First-principles data

Formula & Case & Theory & Remark & Coadsorption energy of the two molecules before reaction (negative = bound) [eV] & ΔEr from isolated reactants to desorbed products [eV] & Overall reaction energy at the most favorable site found, separated reactants to separated products [eV] & Reaction energy before product desorption, relative to the separated reactants [eV] \\
\hline
α-quartz SiO2(0001) with 9.7 geminal OH groups per nm² & etch step (*O)2SiF(OH) + HF(g) + H2O(g) → (*O)SiF2(OH) + *OH + H2O(g) (HF breaking the Si-O back bond, with H2O as the proton's relay), 1.44 nm² cell & rev-vdW-DF2//r2SCAN+rVV10 & not checked against measurements & -0.95 & 0.42 & -0.26 & -0.15 \\